Compound; Symmetry; System; expt.; Method; Remark; Result
α-GeTe; R3m; at 4 GPa; GeTe (R3m) at ambient pressure: optical gap = 0.5 eV; r2SCAN meta-GGA; -; calculated band gap 0.3 eV
MgAuSn; P6_3mc, #186; -; -; r2SCAN meta-GGA; -; lowest optical phonon at the zone centre (negative if imaginary) 40.74 cm⁻¹
Hf2CuAl; P4/mmm, #123; fixed Ti2CuAl cell; -; GGA-PBEsol; doubtful; "Drude plasma energy (along c) 3.639 eV; resistivity times mean free path, ρλ (along c) 24.10 10⁻¹⁶ Ω m²"
rhombohedral tetraaluminium tricarbide; -; +1.6% [0001] uniaxial strain; unstrained Al4C3 (R-3m): bulk modulus = 233 GPa; GGA-PBEsol; -; bulk modulus 158 GPa
CuAu-ordered InGaP2; P-4m2, #115; -1.5% equibiaxial strain in (001); -; GGA-PBEsol; -; volume 22 Å³ per atom
Ti2NbAl5; P4/mmm; -; -; GGA-PBEsol; -; resistivity at 300 K 21 μΩ cm
AlB2-type titanium diboride; -; -1.5% equibiaxial strain in (0001); unstrained TiB2 (P6/mmm): resistivity = 7 μΩ cm; GGA-PBEsol; -; resistivity at 300 K 5 μΩ cm
scheelite-type barium molybdate(VI); -; -; -; r2SCAN meta-GGA; doubtful; mean electron effective mass 2.60 electron masses